Simulation summary

When Pd substituting for Cu in CuO (P42/mmc) (1 in 16) is calculated with LDA+U, the density of states N(E) averaged over approximately EF ± 0.4 eV is 0.509 states/eV per atom.
We ran HSE on a Cl(S) center (site 1 of 2) in Pb7S3Se4 (C2/m) (1 in 9) and found that its substitution energy E_sub is -0.20 eV.
We ran GGA-PBEsol on a neutral H interstitial in Ta5TiC5Si (Cm) (36-atom cell) and found that its density of states N(E) averaged over approximately EF ± 0.4 eV is 0.321 states/eV per atom.
When a neutral Al vacancy (site 3 of 3) in ScCo4Al3 (P4/mmm) (32-atom cell, from the pure elements) is calculated with MACE-MPA-0 (machine-learned potential), the defect formation enthalpy ΔHf is 3.46 eV.